Simulation summary

compound  case  functional  remark  result
interstitial hydrogen in low-density amorphous InGaZnO4 (5.53 g/cm³)  168-atom sample no. 2  DD-PBE0 + transition-state theory with r2SCAN prefactors  a learned potential made the glass; the activation energy is too high, to judge by measurements  log10 D (cm²/s) at 100 °C, q = +1 -18.5; log10 D (cm²/s) at 200 °C, q = +1 -14.9; log10 D (cm²/s) at 300 °C, q = +1 -12.6
zinc-blende aluminum arsenide  Be_Al–Be_Al, in its lowest form at each charge  HSEsol  the pair may not be bound; not checked against measurements  (-/2-) double acceptor level above the valence band 0.41 eV; dε(-1/-2)/dP, referenced to the VBM 1 meV/GPa; d(EC − ET)/dp, -1/-2 level -21 meV/GPa